Calculated properties

ordered AgI0.5Cl0.5 (P4/mmm) by GFN1-xTB (tight binding) (remark: doubtful: the cell and its end members may not have kept one structure) => AgCl–AgI mixing energy (Fm-3m endmembers as reference) -19.76 meV atom⁻¹